DFT results

With r²SCAN, we obtain for Ag8P (silver phosphide) (I4/mmm) a ρ × λ (worst axis) of 17.4 ×10⁻¹⁶ Ω m².